First-principles data

We ran HSE06 on Ti3Ni2Pd2As4 [Pm] and found that its calculated band gap is 0.00 eV. We ran HSE06 on Ba$_3$ZnW$_2$O$_9$ [C2] and found that its calculated band gap is 0.88 eV. We ran HSE06 on Na$_2$Pb$_2$Ge$_2$O$_7$ [P$\bar{3}$] and found that its calculated band gap is 3.70 eV. We ran r²SCAN on ordered BaMg$_{1.5}$Zn$_{0.5}$ [R$\bar{3}$m] and found that its calculated band gap is 0.00 eV. We ran HSE06 on BiCO3 [R-3m] and found that its calculated band gap is 2.44 eV. We ran r²SCAN on Hf$_2$Ag$_3$ [P4/nmm] and found that its calculated band gap is 0.00 eV. We ran GW (G0W0@r2SCAN) on orthorhombic PbZrO$_3$ and found that its calculated band gap is 4.20 eV. When Ba2Au4SnGe3 [P-4m2] is calculated with HSE06, the calculated band gap is 0.00 eV. We ran HSE06 on Ag$_2$ZnF$_8$ [P2$_1$/c] and found that its calculated band gap is 2.93 eV. We ran r²SCAN on CuAg$_4$Ga$_4$ [I4/mmm] and found that its calculated band gap is 0.00 eV. We ran HSE06 on InSnS$_2$ [P$\bar{1}$] and found that its calculated band gap is 0.86 eV. We ran HSE06 on Ba5Al2S8 [Cmce] and found that its calculated band gap is 3.65 eV. We ran HSE06 on AgBiSeS [P6$_3$mc] and found that its calculated band gap is 1.37 eV. We ran HSE06 on C$_{13}$H$_{13}$Cl$_2$CuN$_3$OS [P$\bar{1}$] and found that its calculated band gap is 2.26 eV. We ran HSE06 on CaPu$_2$B$_{10}$O$_{19}$ [C2] and found that its calculated band gap is 3.63 eV. We ran r²SCAN on Ba$_5$Cu$_2$ [C2/c] and found that its calculated band gap is 0.00 eV. When B$_2$SO$_6$ [Ibam] is calculated with HSE06, the calculated band gap is 8.77 eV. When AcN$_2$ [C2/c] is calculated with HSE06, the calculated band gap is 0.00 eV. We ran HSE06 on NaLi2IrCl8 [P-1] and found that its calculated band gap is 0.61 eV. We ran HSE06 on CoIr3 [Imm2] and found that its calculated band gap is 0.00 eV. When Ra2Fe(HP2O7)(P2O7) [P1] is calculated with HSE06, the calculated band gap is 4.07 eV. When CuNiMnS$_4$ [Imma] is calculated with HSE06, the calculated band gap is 0.00 eV. When Fr$_2$CeCuCl$_6$ [Fm$\bar{3}$m] is calculated with HSE06, the calculated band gap is 3.93 eV. When CaAgScTe3 [P21/m] is calculated with HSE06, the calculated band gap is 0.92 eV.